Simulation summary

MnAuSb (F-43m) was studied in DFT (PBEsol) (remark: not the ground state), where its calculated band gap equals 0.00 eV.